At the PBEsol ΔSCF on r²SCAN+rVV10 geometries level, a C atom (bonded to H and 2 C, and to Ru of the surface; C-C 1.44 to 1.45 Å, C-surface Ru 2.42 Å) of intact adsorbed Mo(C6H6)2 on bare Ru(0001) (coverage 0.99 per nm²) (remark: its lab check passed, but had no case like this; partly dissociated, with a bond stretched by over 18%; at best metastable, as a reacted form is lower) shows a core-level C 1s binding energy (from the Fermi level, calibrated to one measured line) of 284.62 eV.
At the DD-PBE0 on HSE06 geometries level, Cu on Zn's site next to Sn on Zn's site in wurtzite ZnO (space group P63mc) (charge +2, spin 1/2, about C1 symmetry, nucleus: Cu with 4 O at 1.89 to 2.30 Å, part of the defect and with the most spin) shows a net spin on the atom (in its Voronoi cell) of 0.764 electrons.
According to optB88-vdW//rev-vdW-DF2, the AlCl-covered Al/Cu-terminated η2-CuAl(001) surface (axes b < c < a) (simulation cell of 1.23 nm² in the surface plane) (remark: not checked against measurements) has a mean adsorption energy per adsorbate (negative if bound) (0.8 per nm²) of -1.91 eV, a mean adsorption energy per adsorbate (negative if bound) (1.6 per nm²) of -1.99 eV, a mean adsorption energy per adsorbate (negative if bound) (2.4 per nm²) of -1.98 eV, a mean adsorption energy per adsorbate (negative if bound) (3.2 per nm²) of -2.00 eV, a mean adsorption energy per adsorbate (negative if bound) (4.1 per nm²) of -2.02 eV and a mean adsorption energy per adsorbate (negative if bound) (5.7 per nm²) of -1.99 eV.
According to PBEsol on HSE06 geometries, the Zn_In-N_O complex in bixbyite indium oxide (charge -1, spin 1/2, on the In site with 6 O at a mean 2.19 Å, about C1 symmetry, nucleus: O with 4 In at 2.17 to 2.20 Å, 2.8 Å from the atom with the most spin) has an isotropic ¹⁷O hyperfine coupling a of -8.84 MHz, an axial ¹⁷O hyperfine coupling b (A∥ = a + 2b) of -6.95 MHz, a quadrupole coupling eQVzz/h of ¹⁷O of 0.72 MHz and a net spin on the atom (in its Voronoi cell) of 0.041 electrons.
According to transition-state theory on r²SCAN+rVV10 with PBEsol's prefactor, one adsorbed Zn atom on an Mo(100) substrate (remark: this method missed its lab check on barriers; the slab's magnetism may be an artefact; the prefactor is assumed, and may be tenfold off) has a rate per path of exchange with a surface atom (25 °C) of 3.2e-12 s⁻¹, a rate per path of exchange with a surface atom (100 °C) of 2.3e-07 s⁻¹, a rate per path of exchange with a surface atom (250 °C) of 0.081 s⁻¹ and a rate per path of exchange with a surface atom (400 °C) of 95 s⁻¹.
According to HSE06, the Sr_Hf-N_O complex in HZO (HfZrO4) (space group Pc) (polar orthorhombic phase, Hf and Zr in alternate (001) planes, charge +2, spin 1/2, on the O site with 2 Hf and 1 Zr at a mean 2.11 Å, about C1 symmetry, nucleus: Hf with 7 O at 2.01 to 2.35 Å and 1 N at 2.65 Å, 2.65 Å from the atom with the most spin) has a net spin on the atom (in its Voronoi cell) of 0.001 electrons.
According to r²SCAN+rVV10, the band of the antisymmetric N-C stretch of CH3 bonded to N (mixed with the rock of CH3 bonded to N; the lower in wavenumber of 2 such; one mode per cell) at the reacting site before the step O-Hf(C5H5)(NMe2)2* → O-HfH(C5H5)(NMe2)* + MeN=CH2 (earlier: HfCp(NMe2)3 binds at O-H and loses NMe2 as HNMe2) on (101)-oriented alpha-cristobalite SiO2 with 4.9 Q3 Si-OH surface sites per nm² (lateral cell size 1.6 nm²) (remark: not checked against measurements) has an infrared intensity (per cell, field normal to the surface) of 4.5 km/mol.
According to optB86b-vdW, bilayer In2S3 in the α-In2Se3 structure, fourfold sides facing inward, on the sliding path from AcBbA BcCaB to AcBbA CaAbC stacking (out-of-plane pressure of 1 GPa, stacking labeled bottom to top, anions in uppercase) (remark: not checked against measurements; a layer's own planes slip at some shifts, so it may keep its form only by symmetry) has an energy of a shear domain wall (Frenkel-Kontorova model) of 0.834 eV/nm, an energy of a tensile domain wall (Frenkel-Kontorova model) of 1.477 eV/nm and a width of a tensile domain wall (Frenkel-Kontorova model) of 5.08 nm.